Simulation summary

[HSE06] CdPb3S2Se2 (space group Pmm2): mean atomic volume = 26.4 A^3/atom
[PBEsol+D3(BJ)] AuSr₂O₂I (space group No. 166): mean high-frequency relative permittivity = 4.223, polarization-averaged long-wavelength refractive index = 2.055, n_e − n_o = 0.030
[HISS] In₂YNaBr₆ (space group No. 146): mean atomic volume = 35.1 A^3/atom
[N12-SX] CaMg2NAs (space group P4/mmm): computed smallest valence-to-conduction band gap at the same k-point = 0.656 eV
[HSE06] InYS₂ (space group No. 166): computed smallest valence-to-conduction band gap at the same k-point = 2.764 eV
[HSE06] Rb₂K₂Cs₄Se₃S (space group No. 42): crystallographic density D_x = 3.237 g cm⁻³, average nearest-neighbor distance = 3.476 Å, length of lattice vector a = 11.49 Å, unit-cell edge length b = 11.53 Å, cell parameter along the c axis = 16.27 Å, avg. distance from S to its 8 NNs = 3.475 Å
[r2SCAN] AlGa₄P₂As₃ (space group No. 160), -3% (0001) biaxial strain: E_strain = 24.19 meV/atom, direction-averaged in-plane stress σ_ip (positive for tension) = -6.221 GPa
[r2SCAN] Pb₇Ge₉ (space group No. 156): lowest zone-center optical phonon frequency (negative if imaginary) = 13.53 cm⁻¹
[MVS] CuFr₂Cl₅ (space group No. 123): DOS within ~0.2 eV of E_F = 0.394 states/eV per atom, spin polarisation in the vicinity of the Fermi level = 60.62 %, maximum local spin moment = 0.507 μ_B
[LDA] SnSi₃ (space group No. 12) (remark: doubtful: the gap is so narrow that the bands may be crossed or inverted): computed energy band gap = 0.11 eV
[HSE06] SnHf₂ (space group No. 65): DOS within ~0.2 eV of E_F = 0.492 states/eV per atom, Hill shear modulus = 55.93 GPa, Young's modulus E in the Hill approximation = 144.4 GPa, ν_VRH = 0.291, longitudinal sound speed in the polycrystalline material = 3.950 km s⁻¹, transverse acoustic velocity v_T in polycrystalline form = 2.144 km s⁻¹
[N12] MgTiZn (space group P4/nmm): mean atomic volume = 17.2 A^3/atom
[PBEsol] TiSc₄C₄ (space group No. 87): C33 = 300.9 GPa, C44 = 67.96 GPa, ν_VRH = 0.257, longitudinal sound speed in the polycrystalline material = 7.885 km s⁻¹, transverse acoustic velocity v_T in polycrystalline form = 4.512 km s⁻¹, Debye temperature from elastic wave velocities = 630.0 K
[QSGW] rhombohedral lithium niobate (space group No. 161): computed smallest valence-to-conduction band gap at the same k-point = 6.308 eV [experiment: smallest direct gap 3.9 eV (single crystal, 298 K, direct transition)]
[Hartree-Fock] Cs5H4F (space group R-3m): computed smallest valence-to-conduction band gap at the same k-point = 9.653 eV
[PBEsol] B₇NP₆ (space group No. 119), -3.6% strain applied along the [001] axis (remark: without LO-TO splitting): highest-frequency Γ mode without LO–TO splitting = 875 cm⁻¹
[HSE06] NiW₂Ta₃ (space group No. 123) (remark: without LO-TO splitting): highest-frequency Γ mode without LO–TO splitting = 210 cm⁻¹
[r2SCAN+D3(BJ)] Bi₄S₄I₃Cl (space group No. 8), fixed Bi₄Se₄I₃Cl cell: average nearest-neighbor distance = 2.885 Å, avg. NN distance at the S site (3 neighbors) = 2.754 Å
[r2SCAN] LiCsI₂ (space group No. 71) (remark: doubtful): directionally averaged hole effective mass (harmonic mean) = 1.015 m₀
[PET-MAD-S 1.6 (machine-learned potential)] AlMgSiN₃ (space group No. 4): formation energy per atom = -1.47 eV atom⁻¹
[BEEF-vdW] In₄Se₃S (space group No. 8): directionally averaged hole effective mass (harmonic mean) = 0.290 m₀
[PBEsol] Zn₄Mg₂SeS₄Te (space group No. 143): bulk modulus K = 63 GPa
[r2SCAN] indium antimonide, +3% (001) biaxial strain: lowest zone-center optical phonon frequency (negative if imaginary) = 166.4 cm⁻¹, Tr(κ_L)/3 at 300 K = 14.15 W/(m K), phonon thermal conductivity κ_ph in the plane normal to c at 300 K = 14.52 W/(m K), c-axis component of the lattice thermal conductivity tensor at 300 K = 13.41 W/(m K), mean κ_lat of the monoisotopic crystal at T = 300 K = 14.22 W/(m K) [experiment: unstrained InSb (F-43m): thermal conductivity 0.18 W/(cm K) (300 K); unstrained InSb (zincblende, F-43m): thermal conductivity 18 W/(m K) (298 K)]
[r2SCAN] FeV₃Nb₂ (space group No. 166), +3% (0001) biaxial strain: length of lattice vector a = 5.172 Å, cell parameter along the c axis = 11.53 Å, crystallographic density D_x = 7.355 g cm⁻³, average nearest-neighbor distance = 2.564 Å, minimum first-shell coordination distance d_min of Fe = 2.434 Å, maximum distance from Fe to its first-shell neighbors = 2.434 Å